First-principles data

Within rev-vdW-DF2, formation of cyclo[C(CH2CH3)CH2CH2CH2CH]* and H* from cyclo[C(CH2CH3)CH2CH2CH2CH2]* on the Ru(0001) facet (remark: the saddle is mainly another motion than the bond's breaking) is found to have a C-H bond length in the transition state (breaking bond) of 1.16 angstrom, an absolute value of the transition-state imaginary frequency, frozen slab of 103 1/cm, a net QTAIM charge on the adsorbate in the transition state of -0.12 e and a zero-point energy contribution to the forward activation barrier of -0.02 eV.